DFT (r2SCAN) predicts that In₃Ge₂ [P2₁/m] has a density of 6.26 g/cm^3, an energy of cohesion of 2.97 eV/atom and a density of states at the Fermi energy of 0.27 per eV per atom.
r²SCAN+rVV10 gives inverse perovskite Ba₃SiO(100) an ionization potential of 1.77 eV.
PBEsol+DMFT at 600 K with U = 5.5 eV predicts that RbAgF₃ [Pm-3m] (u: 5.5, double counting: following, kelvin: 600) has a relative DMFT spectral weight of the magnetic ions at the poorer gap edge (taken as 0 for no gap or a gap set by a wide band) of 78 %.
DFT (r2SCAN) predicts that Ba₄LaNi₃O₁₂ [R-3m] has a density of 6.26 g/cm^3, an energy relative to the most stable decomposition products of 56 meV atom⁻¹, an energy of cohesion of 5.18 eV/atom and a density of states at the Fermi energy of 0.63 per eV per atom.
HSEsol predicts that CuMgMnGaO4 [I-4] has a cell volume per atom of 11.9 Å³/atom.
DFT (r2SCAN) gives FeCoSi₂ [P2₁] a maximum atomic magnetic moment μ_max of 0.74 Bohr magnetons, a spontaneous magnetization of 0.28 T, a magnitude of the spin polarization at the Fermi level of 43 % and an energy by which FM order is favored over the best competing order of 24 meV per magnetic atom.
DFT (r2SCAN) gives NdMo₂O₇ [Pnma] a formation energy of -2.54 eV/atom.
DFT (PBEsol) predicts that In5Ge3 [P-4m2] has a magnetic moment of 0.00 μ_B/atom.
DFT (r2SCAN) predicts that GdMoO5 [P21/c] (remark: the magnetic order is undecided) has a maximum atomic magnetic moment μ_max of 6.85 Bohr magnetons, a spontaneous magnetization of 0.00 T and an energy by which FM order is favored over the best competing order of -1 meV per magnetic atom.
DFT (r2SCAN) predicts that Mn20Al3C6 [Fm-3m] has a density of 6.68 g/cm^3, an energy relative to the most stable decomposition products of 104 meV atom⁻¹, an energy of cohesion of 4.20 eV/atom and a density of states at the Fermi energy of 0.60 per eV per atom.
hybrid DFT (HSE06) predicts that ZnIn2P2Te [P-3m1] has a theoretical min. direct gap of 0.71 eV.
DFT (r2SCAN) predicts that HfZr4C4 [I4/m] (no spin) has a cell volume per atom of 14.5 Å³/atom.
r²SCAN+DMFT at 600 K with a fixed double counting, paramagnetic predicts that NaFe₄N₄ [I4/m] (double counting: fixed, bands: r2scan, kelvin: 600) has a DMFT spectral gap in the paramagnetic state of 0.0 eV, a largest dynamically screened local magnetic moment along a single axis in the paramagnetic phase (DMFT) of 0.45 Bohr magnetons and a maximum DMFT instantaneous local moment √⟨m_z²⟩ of 1.85 Bohr magnetons.
DFT (r2SCAN) predicts that VMn4H5 [I4/m] has a magnetic moment of 0.98 μ_B/atom.
DFT (r2SCAN) gives ScMgNi₅ [P1] a cell volume per atom of 12.7 Å³/atom.
r²SCAN+rVV10 predicts that PdC [P-1] (remark: the magnetic order is undecided) has a magnetic moment of 0.03 μ_B/atom.